First-principles data

* LiGeTaO5 [Pnma]: mBJ harmonic mean of the directional hole effective masses 3.247 m_e
* 4H-CdI₂ [#186], two-dimensional (2D) nanosheet, 1-layer-thick film: PBE+D3(BJ) harmonic mean of the directional hole effective masses 0.747 m_e
* GeAsSe [#52], two-dimensional (2D) nanosheet, 3 monolayers: r2SCAN+D3(BJ) harmonic mean of the directional hole effective masses 1.198 m_e
* SnGe₅Si₁₀ [#1]: SCAN harmonic mean of the directional hole effective masses 0.165 m_e
* Sb₈Se₅S₇ [#6]: r2SCAN+rVV10 harmonic mean of the directional hole effective masses 0.674 m_e
* Al₅InAs₅P [#8]: DFT-PBE harmonic mean of the directional hole effective masses 0.236 m_e
* MgZnCd₃O₅ [#8]: DFT-PBEsol (remark: doubtful: the gap is so narrow that the bands may be inverted) harmonic mean of the directional hole effective masses 0.193 m_e
* ZrPI [#156], two-dimensional (2D) nanosheet, 2 monolayers: PBE+D3(BJ) harmonic mean of the directional hole effective masses 0.372 m_e
* SnGeBi₄Te₈ [#12]: r2SCAN+rVV10 harmonic mean of the directional hole effective masses 0.105 m_e
* Ba₃SrCl₈ [#221]: DFT (LDA) harmonic mean of the directional hole effective masses 1.003 m_e, isotropic shear modulus μ (Hill approximation) 14.61 GPa, Young's modulus (Voigt–Reuss–Hill average) 39.31 GPa, frequency of the highest optical mode at Γ in the computed cell 207.5 1/cm, energy relative to the composition-weighted average of SrCl₂ and BaCl₂ in their Fm-3m forms 5.194 meV per atom, Poisson's ratio (Voigt–Reuss–Hill average) 0.345
* InGaSe₂ [#8]: vdW-DF2 harmonic mean of the directional hole effective masses 0.118 m_e
* Bi₄S₄I₃Cl [#6]: r2SCAN+D3(BJ) harmonic mean of the directional hole effective masses 0.886 m_e, energy relative to the composition-weighted average of BiSCl and BiSI in their Pnma forms 8.308 meV per atom
* InGa₃SeS₃ [#156]: PBE+D3(BJ) harmonic mean of the directional hole effective masses 0.355 m_e
* Ga₄SeS₃ [#8], two-dimensional (2D) nanosheet, 2 monolayers: r2SCAN+rVV10 harmonic mean of the directional hole effective masses 3.833 m_e
* NiAs2 [C2/c]: DFT-PBEsol (remark: doubtful: the gap is so narrow that the bands may be inverted) harmonic mean of the directional hole effective masses 0.494 m_e
* MgZnH₃F [#8]: DFT-PBE harmonic mean of the directional hole effective masses 0.720 m_e